Calculated properties

When a boron-on-carbon substitution (B$_{\mathrm{C}}$) (site 1 of 3) in Nb$_{2}$V$_{2}$C$_{3}$ [R3m] (sublattice concentration 1/12) is calculated with r2SCAN-L (remark: doubtful: it includes the strain energy of another functional's geometry), the substitution energy E$_{sub}$ is 0.45 eV.